First-principles data

Compound; Symmetry; Case; Method; Remark; Result; expt.
TiBr₂; -; 2D sheet, +1.2% uniaxial strain along the shortest lattice vector; LDA; doubtful: the gap is so narrow that the bands may be inverted; hole effective mass m_h* harmonically averaged over directions 1.776 m_0; -
BaSrHf₂O₆; #123; -2.4% axial strain in the [110] direction; GGA-PBEsol; -; "hole effective mass m_h* harmonically averaged over directions 1.171 m_0; strain-induced change in total energy 3.588 meV atom⁻¹; uniaxial stress (+ tensile, − compressive) -5.668 GPa"; -
ZnSnGe₂O₄; #107; -; LDA; -; "hole effective mass m_h* harmonically averaged over directions 0.838 m_0; Hill shear modulus 28.30 GPa; E_Hill 75.57 GPa; C11 121.7 GPa; C12 117.9 GPa"; -
Cd₂Zn₃Se₂Te₃; #8; -; revPBE; -; hole effective mass m_h* harmonically averaged over directions 0.193 m_0; -
anhydrite (CaSO4); Cmcm; -0.8% biaxial strain in the (001) plane; r²SCAN; -; "hole effective mass m_h* harmonically averaged over directions 3.396 m_0; strain-induced change in total energy 1.275 meV atom⁻¹; direction-averaged in-plane stress σ_ip (positive for tension) -1.509 GPa"; -
Pb2ZrSnSe6; Cm; +2.25% shear strain between [100] and [010]; LAK; -; hole effective mass m_h* harmonically averaged over directions 1.132 m_0; -
ZnAl2S4; Fd-3m; -; GGA-PBEsol; -; hole effective mass m_h* harmonically averaged over directions 0.599 m_0; -
Sr₂TiSnO₆; #225; +3% axial strain in the [110] direction; GGA-PBEsol; -; "hole effective mass m_h* harmonically averaged over directions 1.127 m_0; strain-induced change in total energy 8.131 meV atom⁻¹; uniaxial stress (+ tensile, − compressive) 7.071 GPa"; -
TiSi₂O₆; #5; uniaxial ε_[010] = +2%, ε_⊥ = 0; r²SCAN; -; "hole effective mass m_h* harmonically averaged over directions 2.793 m_0; strain-induced change in total energy 0.599 meV atom⁻¹; uniaxial stress (+ tensile, − compressive) 1.143 GPa"; -
CdCl2; R-3m; -; GGA-PBE; doubtful; hole effective mass m_h* harmonically averaged over directions 1.311 m_0; -
Y2Sc3AlN6; Cm; -; GGA-PBEsol; doubtful: the gap is so narrow that the bands may be inverted; hole effective mass m_h* harmonically averaged over directions 0.516 m_0; -
CsTlTiF6; P3m1; -2% uniaxial strain along [11-20]; GGA-PBE; doubtful; hole effective mass m_h* harmonically averaged over directions 2.640 m_0; -
GaBNP; #187; +1% biaxial strain in (0001), no Poisson relaxation; PBE+D3(BJ); -; "hole effective mass m_h* harmonically averaged over directions 0.258 m_0; strain-induced change in total energy 5.041 meV atom⁻¹; direction-averaged in-plane stress σ_ip (positive for tension) 5.197 GPa"; -
Ge₂Y₂Te₅; #164; -; r²SCAN; -; hole effective mass m_h* harmonically averaged over directions 0.591 m_0; -
SnSiC2; P3m1; -; GGA-PBE; -; hole effective mass m_h* harmonically averaged over directions 0.457 m_0; -
MoSSe; -; 2D sheet, uniaxial strain of +1.6% in the sheet plane, transverse to the shortest primitive vector; LDA; doubtful; hole effective mass m_h* harmonically averaged over directions 0.646 m_0; -
monoclinic HfO₂; -; -; LDA (VWN); -; hole effective mass m_h* harmonically averaged over directions 2.412 m_0; -
GaB₅N₃P₃; #187; at a pressure of 1 GPa; rev-vdW-DF2; -; hole effective mass m_h* harmonically averaged over directions 0.192 m_0; -
ZrPtS₄; #12; +1.6% axial strain in the [001] direction; SCAN; -; hole effective mass m_h* harmonically averaged over directions 0.796 m_0; -
ordered Mg₀.₂Zn₀.₈S; #160; +2% biaxial strain parallel to (0001); LDA; -; "hole effective mass m_h* harmonically averaged over directions 0.459 m_0; strain-induced change in total energy 6.848 meV atom⁻¹; direction-averaged in-plane stress σ_ip (positive for tension) 2.948 GPa"; -
ordered Sn₀.₅Ge₀.₅Se; -; 2D sheet, isotropic in-plane strain of +4%; revTPSS; -; hole effective mass m_h* harmonically averaged over directions 0.306 m_0; -
Rb2Au2I5Cl; Cm; -; GGA-PBEsol; doubtful; hole effective mass m_h* harmonically averaged over directions 0.230 m_0; -
Ca₂ZnO₂Cl₂; #139; at a pressure of 10 GPa; GGA-PBEsol; -; hole effective mass m_h* harmonically averaged over directions 0.682 m_0; -
Na₃NbO₈; #121; -; GGA-PBEsol; -; hole effective mass m_h* harmonically averaged over directions 5.190 m_0; -
KLaHf₂Se₆; #123; -; BLYP; doubtful: the gap is so narrow that the bands may be inverted; hole effective mass m_h* harmonically averaged over directions 0.627 m_0; -
TaNbO₅; #25; -; rSCAN; -; hole effective mass m_h* harmonically averaged over directions 1.996 m_0; -
rutile TiO2; P42/mnm; -; GGA-PBE; -; hole effective mass m_h* harmonically averaged over directions 3.307 m_0; TiO2 (anatase, I41/amd): hole mass = 0.8 m_e (298 K)
KLiH₂Te₂; #6; -; MS2; doubtful; hole effective mass m_h* harmonically averaged over directions 0.896 m_0; -
In₃TeSeS; #8; at a pressure of 1.5 GPa; r²SCAN+D3(BJ); -; hole effective mass m_h* harmonically averaged over directions 0.256 m_0; -
PbMgSe₂; #160; -; LDA; -; hole effective mass m_h* harmonically averaged over directions 0.774 m_0; -
GaPO₄; #62; -; LDA; -; hole effective mass m_h* harmonically averaged over directions 1.758 m_0; -
NaInSnO4; Pmc21; -; GGA-PBE; doubtful; hole effective mass m_h* harmonically averaged over directions 3.552 m_0; -